First-principles data

The nitrogen–yttrium complex (N_O–Y_Zr) in baddeleyite (zirconium dioxide) (charge +3, spin 1/2, on the O site with 3 Zr at a mean 2.09 Å, about C1 symmetry, nucleus: Zr with 7 O at 2.02 to 2.31 Å and 1 N at 2.62 Å, 2.62 Å from the atom with the most spin) was studied in r2SCAN on HSE06 geometries (remark: the isotropic part is numerically unsure by about 3 MHz; the isotropic part lacks core polarization; in a test radical the isotropic part was over 25% off the all-electron value), where its isotropic ⁹¹Zr hyperfine coupling a equals -9.72 MHz.
Within hybrid DFT (HSE06), the fluorine–lanthanum complex (F_O–La_Zr) in HZO (Pc) (polar orthorhombic phase, Hf and Zr in alternate (001) planes, charge +1, spin 1/2, on the O site with 2 Hf and 1 Zr at a mean 2.11 Å, about C1 symmetry, nucleus: Zr with 7 O at 2.02 to 2.29 Å, 2.12 Å from the atom with the most spin) (remark: a lower, rearranged state exists; the isotropic part is numerically unsure by about 3 MHz; the isotropic part lacks core polarization) is found to have an isotropic ⁹¹Zr hyperfine coupling a of 15.7 MHz.